Computed values

When F6 Pd1 Tl2 in Fm-3m is calculated with r²SCAN, the formation energy from the elements is -1.8 eV atom⁻¹.
When ZrBr2Cl in C2/m is calculated with optB86b-vdW, the formation energy from the elements is -1.6 eV atom⁻¹.
We ran r²SCAN on Au4 Ir1 Zn5 in P4mm and found that its formation energy from the elements is -0.2 eV atom⁻¹.
We ran r²SCAN on Ag1 Ca2 in Pnma and found that its formation energy from the elements is -0.2 eV atom⁻¹.
We ran r²SCAN on Co3 Mn5 Sb4 in R3m and found that its formation energy from the elements is -0.2 eV atom⁻¹.
When Ag3AuO2 in R-3m is calculated with r2SCAN+rVV10, the formation energy from the elements is -0.1 eV atom⁻¹.
We ran GGA-PBE on Co1 O5 Sc1 Ta1 in Cmc2_1 and found that its formation energy from the elements is -2.5 eV atom⁻¹.
When As4 Ca1 Na1 Ni4 in P4/nmm is calculated with r2SCAN+rVV10, the formation energy from the elements is -0.6 eV atom⁻¹.